Simulation summary

CaYZn₁₀ [Pmmm, no. 47], Hg_Zn (site 2 of 5), substitution level 1/20 by SevenNet-l3i5 (machine-learned potential) → substitution energy 0.10 eV
BaIrGa₂ [R3̄m, no. 166], (112̄0)-oriented surface, slab thickness = 6.4 Å by HSE12 → work function 3.21 eV
CsVMo₂O₈ [P3̄, no. 147], W_Mo, substitution level 1/6 by vdW-DF2 (remark: doubtful: it includes the strain energy of another functional's geometry) → substitution energy -0.65 eV
BaPdCuGa₂ [P4/nmm, no. 129], (110)-oriented surface, slab thickness = 4.4 Å by HSE (remark: doubtful) → work function 2.81 eV
ordered Hf₀.₈Zr₀.₂Se₂ [C2/m, no. 12] by PET-OMAD-S+D3(BJ) (machine-learned potential) → volume 22.5 Å³/atom
ordered ZrSe₀.₇₅Te₁.₂₅ [Pm, no. 6], 2D slab, 1-layer slab by r2SCAN+D3(BJ) (remark: doubtful: the average over energy may be far from the value at the Fermi level itself, and can even change the other way) → density of states within about 0.2 eV of the Fermi level 0.169 states/eV per atom
Al5S8 [F-43m], (001) surface, 4.9 Å film by GGA-PBEsol → density of states within about 0.2 eV of the Fermi level 0.394 states/eV per atom
Hf₄PtSe₆Te₄ [P3m1, no. 156], Va_Hf× (site 4 of 4), calculated in a cell of 45 atoms by rVV10 → density of states within about 0.4 eV of the Fermi level 0.219 states/eV per atom
HfSe [P6₃/mmc, no. 194], Va_Se×, calculated in a cell of 36 atoms by r²SCAN → density of states within about 0.4 eV of the Fermi level 0.357 states/eV per atom
FeCo₂NiSe₆ [R3, no. 146], Ni_Co× (site 1 of 2), calculated in a cell of 30 atoms by GGA-PBEsol → density of states within about 0.4 eV of the Fermi level 0.689 states/eV per atom
HfTeHI [R3m, no. 160], 2D slab, 2L by HSE06+D3(BJ) → mean electron effective mass 1.10 m_e
Ga₂AlSb₃ [Cmc2₁, no. 36] by HSEsol → theoretical band gap 0.94 eV
CsKIn₃ [I4/mmm, no. 139] by GGA-PBEsol → density 4.591 g/cm³, mean distance to the nearest neighbour 3.213 Å, lattice constant a 6.800 Å, lattice constant c 16.16 Å, mean distance from Cs to its 12 nearest neighbours 4.030 Å, mean distance from K to its 12 nearest neighbours 4.043 Å
ZnAl₂Se₂S₂ [P4̄2m, no. 111] by SevenNet-l3i5 (machine-learned potential) → formation energy -0.92 eV/atom
Ba₂LaTaO₆ [R3̄, no. 148], Re_Ta, substitution level 1/4 by r2SCAN+D3(BJ)-ATM → net spin moment of the cell 2 μB, largest spin moment on one atom 1.074 μB
ordered Cd₀.₁₂₅Zn₀.₈₇₅Se₀.₁₂₅Te₀.₈₇₅ [P1, no. 1], Seᵢ×, calculated in a cell of 32 atoms by r²SCAN → largest shift of a host atom 1.309 Å
Hf₃Zr₃NiBi₂ [P31m, no. 157], Va_Zr×, vs. pure elements, 27 atoms/cell by GGA-PBEsol → formation energy 2.52 eV
FeCo₂ [C2/m, no. 12], (001)-oriented surface, slab thickness = 11.9 Å by PET-OMat-S (machine-learned potential) → surface energy 2.68 J/m2
La₆CSb₂ [Fm3̄m, no. 225], (111)-oriented surface, slab thickness = 17.3 Å by r2SCAN+D3(BJ) → work function 2.76 eV
NaCdAs [Pnma, no. 62], (010)-oriented surface, slab thickness = 8.9 Å by r²SCAN → electron affinity 3.53 eV
YHBrI [P3̄m1, no. 164] by HSE06+D3 → lattice constant a 3.899 Å, lattice constant c 15.06 Å, density 4.970 g/cm³, mean distance to the nearest neighbour 2.624 Å, mean spacing of the layers 7.532 Å
K₂NaAg₃C₆N₆ [P3̄1m, no. 162], Va_N×, calculated in a cell of 36 atoms by HSE (remark: doubtful: differences from other cells or methods may come from unequal k-meshes, smearings or other settings) → largest spin moment on one atom 1.682 μB
LaYSbO₂ [I4mm, no. 107], (100)-oriented surface, slab thickness = 9.8 Å by MACE-MPA-0 (machine-learned potential) → surface energy 0.65 J/m2
Na₃LaCl₆ [R3̄, no. 148], Naᵢ×, vs. pure elements, 30 atoms/cell by GGA-PBEsol → formation energy 0.52 eV
Ba₂SrLu₄O₉ [R32, no. 155] by HSE → theoretical band gap 4.72 eV
MgTaPt₂ [P4/mmm, no. 123] by MACE-MPA-0 (machine-learned potential) → elastic constant C44 100.6 GPa, Poisson's ratio (Hill average) 0.291, longitudinal speed of sound in a polycrystal 4.044 km/s, transverse speed of sound in a polycrystal 2.197 km/s, elastic Debye temperature 288.6 K
TaRu [Cmmm, no. 65], (110)-oriented surface, slab thickness = 9.0 Å by HSEsol → work function 4.64 eV
Cs₂SrZn₂Se₄ [C2/m, no. 12] by MACE-MPA-0+D3(BJ) (machine-learned potential) → volume 30.6 Å³/atom
Ti₄IrAu [P4/mmm, no. 123], (110)-oriented surface, slab thickness = 6.4 Å by LDA (remark: doubtful: it includes the strain energy of another functional's geometry) → surface energy 2.55 J/m2
GaAl₂B₂N₅ [Imm2, no. 44], (010)-oriented surface, slab thickness = 14.3 Å by LDA → ionization energy 4.56 eV
Pb2STe, sheet by GLLB-SC → hole mass (harmonic mean over directions) 0.349 m_e
HfPt₃Se₅Te₃ [P3m1, no. 156] by HSE06+D3(BJ) → density of states within about 0.4 eV of the Fermi level 0.208 states/eV per atom